DFT results

Task: estimate the WC result for CsGaCl$_3$ (Fm$\bar{3}$m) (remark: doubtful: it includes the strain energy of another functional's geometry).
Answer: energy relative to the Pm$\bar{3}$m phase -31.76 meV/atom